Within r2SCAN meta-GGA, Cu3MnSe4 in P-43m is found to have an interband ε2 (3 eV) of 3.5 and an interband ε2 (5 eV) of 3.6. Within r2SCAN meta-GGA, V₆MnRu in Amm2 is found to have an elastic constant (C11) of 257 GPa, an elastic constant (C12) of 77.4 GPa, an elastic constant (C13) of 152 GPa, an elastic constant (C22) of 286 GPa, an elastic constant (C23) of 77.7 GPa and an elastic constant (C33) of 266 GPa. Within HSE06 hybrid DFT, La₂CuFeO₆ in R-3 is found to have a sizes of the largest moments within atomic spheres (Fe) of 3.86 μB and a sizes of the largest moments within atomic spheres (Cu) of 1.00 μB. NaBaBiHfO₆ in F-43m was studied in HSE06 hybrid DFT, where its theoretical band gap equals 3.13 eV.